At the PBE+D3(BJ) level, AuGaSSe [R3m] (remark: doubtful) shows a mean distance from the Ga site to its 7 nearest neighbours of 2.932 Å.